Simulation summary

At the HSE06 hybrid DFT level, B on Si's site next to interstitial Si in diamond cubic Si in Fd-3m (charge 0, spin 1/2, about Cs symmetry, nucleus: Si with 4 Si at 2.33 to 2.36 Å, 3.25 Å from the atom with the most spin) (remark: this charge is never the stable one; the isotropic part lacks core polarization) shows an isotropic part of the ²⁹Si hyperfine tensor of -77.8 MHz and an anisotropic part b of the silicon-29 hyperfine interaction (where A∥ = a + 2b) of -17.7 MHz.
At the r²SCAN on HSE06 geometries level, a F–N defect pair (F_{i}–N_{C}) in 4H-silicon carbide in P6_3mc, no. 186 (4H polytype, charge +1, spin 1/2, on the quasi-cubic site of C, about Cs symmetry, nucleus: Si with 1 N at 1.79 Å and 3 C at 1.86 to 1.88 Å, 1.79 Å from the atom with the most spin, mean of 2 alike) (remark: this charge is never the stable one; the isotropic part lacks core polarization) shows an isotropic part of the ²⁹Si hyperfine tensor of 9.88 MHz and an anisotropic part b of the silicon-29 hyperfine interaction (where A∥ = a + 2b) of -0.94 MHz.